Calculated properties

r2SCAN+rVV10 run on α-cristobalite SiO2(101) slab bearing 4.9 single silanols (≡Si-OH) per square nanometer of surface, band of the C-H stretch of CH bonded to two C and Hf (10 modes per cell) at the reacting site after the step O-H* + HfCp2Cl2 → O-Hf(C5H5)2Cl* + HCl, cell area 1.6 nm² (remark: such values missed their lab check in r2SCAN+rVV10; the product may have lower forms) finished: harmonic wavenumber of the band's lowest mode = 3205 cm-1, harmonic wavenumber of the band's highest mode = 3262 cm-1, harmonic wavenumber (as seen by a field normal to the surface) = 3237 cm-1, harmonic wavenumber (as seen by a field parallel to the surface) = 3231 cm-1